SrVCoP2 [I-4m2] by MACE-MPA-0 (machine-learned potential) → formation energy -0.8 eV/atom
Si2CO6 [C222] by MACE-MPA-0 (machine-learned potential) → formation energy -2.2 eV/atom
Cu2GaInO4 [P-3m1] by SevenNet-l3i5 (machine-learned potential) → formation energy -1.2 eV/atom
Sc4PtCu2Ga [R-3m] by PET-OMat-S (machine-learned potential) → formation energy -0.6 eV/atom
MgMnCoPt [P-43m] by MACE-MPA-0 (machine-learned potential) → formation energy -0.3 eV/atom
Cd3Dy [Fm-3m] by MACE-MPA-0 (machine-learned potential) (remark: not the ground state) → formation energy -0.3 eV/atom
Ti2NbVO8 [Pmmm] by BLYP → formation energy -2.8 eV/atom
Ag2PdHg2Cl8 [C2/m] by rVV10 → formation energy -0.6 eV/atom
TaNb6MoC4 [P3m1] by DFT-LDA (remark: doubtful: it includes the strain energy of another functional's geometry) → formation energy -0.5 eV/atom
Sb5AlN3As3 [P3m1] by SevenNet-0 (machine-learned potential) → formation energy 0.2 eV/atom
TiNi4Si5 [P4/mmm] by PET-OMat-S (machine-learned potential) → formation energy -0.3 eV/atom
1T-SiTe2 [P-3m1] by rVV10 → formation energy 0.1 eV/atom
Al2B4SbPAs4 [Cm] by MACE-MPA-0 (machine-learned potential) → formation energy 0.0 eV/atom
CdSn3O4 [I4mm] by r²SCAN+D3(BJ) → formation energy -1.3 eV/atom
MoCr4Mg [F-43m] by r²SCAN+rVV10 → formation energy 0.4 eV/atom
MgCdCu3Ga [P63mc] by PET-OMAD-S (machine-learned potential) → formation energy -0.2 eV/atom
AgCuS [Ima2] by rev-vdW-DF2 → formation energy -0.1 eV/atom
LaBiAl2O6 [Imm2] by r2SCAN meta-GGA → formation energy -3.0 eV/atom
Sn6Si3C [I-4m2] by BLYP (remark: doubtful: it includes the strain energy of another functional's geometry) → formation energy 0.5 eV/atom
C14H4Cl6N4 [P-1] by PET-MAD-S 1.6+D3(BJ) (machine-learned potential) → formation energy 0.0 eV/atom
Ce2SnO [P4/nmm] by SevenNet-0 (machine-learned potential) → formation energy -1.8 eV/atom
Zr3Se5Te [R3] by SevenNet-l3i5 (machine-learned potential) (remark: doubtful: it includes the strain energy of another functional's geometry) → formation energy -1.2 eV/atom
MgLa2SiSe6 [R-3] by DFT (PBEsol) → formation energy -1.3 eV/atom
YNiAlGa [Cmc21] by DFT (PBEsol) → formation energy -0.7 eV/atom
Ti2TaVGe2 [Immm] by HSE06 hybrid DFT → formation energy -0.6 eV/atom
La4GePTe2 [Imma], ordered Imma structure with 62% unlike-atom pairs by HSE06 hybrid DFT (remark: doubtful: it includes the strain energy of another functional's geometry) → formation energy -1.7 eV/atom
SrNa2SiTe4 [I222] by r2SCAN meta-GGA → formation energy -1.0 eV/atom
GaAl4B3As8 [Cm] by r²SCAN+D4 (remark: doubtful: it includes the strain energy of another functional's geometry) → formation energy -0.2 eV/atom
Zr6IrSe2 [P-62m] by r2SCAN meta-GGA → formation energy -0.9 eV/atom
SnMoSe4 [C2/m] by r2SCAN meta-GGA (remark: doubtful: it includes the strain energy of another functional's geometry) → formation energy -0.4 eV/atom
PbGe5Se8 [C2/m] by rVV10 → formation energy -0.2 eV/atom
Mn4FeRu3Ni4Al4 [P-43m] by DFT (PBEsol) → formation energy -0.3 eV/atom